formula	symmetry	system	functional	remark	E$_{vac}$ − E$_{F}$ [eV]
D022-Ga$_{3}$Ti	No. 139	(100)-oriented surface, 3.8 Å thick film	PBEsol	-	4.19
trigonal Sn$_{2}$AuPd$_{2}$	No. 156	(11$\bar{2}$0)-oriented surface, 8.9 Å thick film	PBEsol	-	4.63
trigonal HfSeTe	No. 156	freestanding sheet, 3 ML	PBE+D3(BJ)	doubtful	4.85
titanium monosilicide	-	(100)-oriented film, thickness ≈ 11 Å	LDA+SOC	-	4.09